Calculated properties

Within optB88-vdW//rev-vdW-DF2, the step in which adsorbed H2O and adsorbed I react to give adsorbed HI and adsorbed OH on Cu(111) (remark: the same calculation in rev-vdW-DF2 missed its lab check) is found to have an activation energy Ea (reference: reactants adsorbed separately) of 1.62 eV.